Simulation summary

| formula | system | method | remark | E_seg relative to the most stable bulk Mo site (negative = bound) [eV] |
|---|---|---|---|---|
| Cl diffusion along the coincidence interface of Mo(001) with TiN(001) | 8:9 coincidence cell, rotation angle 45°, TiN strained by -0.7% and -0.7% | RPBE | the same calculation in r2SCAN missed its lab check; an idealized interface | -2.92 |